Computed values

Compound; Symmetry; Case; Functional; Remark; Result
Ca₃Pt₄Ga₂; C2/m; (010) slab, thickness t = 6.4 Å; PBEsol; doubtful; DOS within ~0.2 eV of EF 0.447 states/eV per atom
Ti₄C₂SbP; P6̄m2; (112̄0) slab, thickness t = 4.8 Å; HSE06; -; DOS within ~0.2 eV of EF 0.263 states/eV per atom
MgRh₃In₂; P3̄m1; (112̄0) slab, thickness t = 8.9 Å; r2SCAN+SOC; -; DOS within ~0.2 eV of EF 0.494 states/eV per atom
CdBiSb; P3m1; (112̄0) slab, thickness t = 12.8 Å; PBEsol; -; DOS within ~0.2 eV of EF 0.466 states/eV per atom
TaRuRhGa; I4̄m2; (100) slab, thickness t = 6.2 Å; TM; -; DOS within ~0.2 eV of EF 0.931 states/eV per atom
RaMnSbF; P4/nmm; (100) slab, thickness t = 4.5 Å; r²SCAN; not the ground state; "DOS within ~0.2 eV of EF 0.176 states/eV per atom; spin polarisation of the electronic states near the Fermi level 16.19 %; maximum local spin moment 3.721 μB"
TiIrO₄; I4₁md; (110) slab, thickness t = 6.9 Å; v2-sregTM; -; DOS within ~0.2 eV of EF 0.630 states/eV per atom
Ni₂AuSn₂; P3m1; (112̄0) slab, thickness t = 4.3 Å; PBEsol; -; DOS within ~0.2 eV of EF 0.759 states/eV per atom